DFT-HSE06 predicts that ordered NaBeAs0.25P0.75 in Imm2 has a lattice parameter along the a axis of 3.704 Å, a b of 17.66 Å, a cell parameter along the c axis of 6.417 Å, a calculated density of 2.341 g cm⁻³ and an average nearest-neighbour interatomic distance of 2.436 Å. DFT-r2SCAN gives SrCaNBr in R-3m (at the lattice parameters of SrCaNI) a computed minimum direct energy gap of 2.400 eV. DFT-r2SCAN predicts that CsAuCdSe2 in Cmme ((001) in-plane biaxial strain of +1.5%, no out-of-plane cell relaxation) (remark: without LO-TO splitting) has a top zone-centre optical mode of 227 cm-1. PET-OMat-S (machine-learned potential) predicts that In2AsN in P4/mmm (at 4 gigapascals) has a frequency of the lowest Γ-point optical mode (negative values denote imaginary frequencies) of -175.4 cm-1. MS0 gives Sn2TeSe5S in Cm (remark: doubtful: it includes the strain energy of another functional's geometry) a heat of formation of -0.2 eV per atom. MS2 predicts that ZrZn3 in P6_3/mmc (remark: doubtful: it includes the strain energy of another functional's geometry) has a heat of formation of -0.3 eV per atom. vdW-DF2 predicts that Mg2Ti3Ag in P4/mmm has a mean density of states in a window of roughly ±0.2 eV centred on EF of 1.138 states/eV per atom, a spin polarization around the Fermi energy of -6.64 % and a largest on-site spin moment of 0.811 μB. PET-MAD-S 1.6 (machine-learned potential) predicts that ordered Mg0.5Hg0.25Zn0.25Se in P-4m2 has an elastic tensor component C44 of 26.39 GPa, a Poisson's ratio from the Hill-averaged bulk and shear moduli of 0.334, a longitudinal wave speed cL in a polycrystal of 3.864 km s⁻¹, a shear sound speed (polycrystalline) of 1.930 km s⁻¹ and a Debye temperature from elastic constants of 217.0 K.